Computed values

r²SCAN gives Cl at the Σ3 (110) twist grain boundary in bcc Mo (substituting on the most open Mo site, one solute atom per 0.84 nm²) (remark: this method missed its lab check) a segregation energy relative to a substitutional site in bulk Mo (negative = favorable segregation) of -0.22 eV.